Simulation summary

formula  symmetry  case  functional  E_vac − E_CBM [eV]
InAlCl4  Pnma  (001) surface, ending in Cl over Cl and 2 Cl, from the bulk band edges  r2SCAN+rVV10  3.1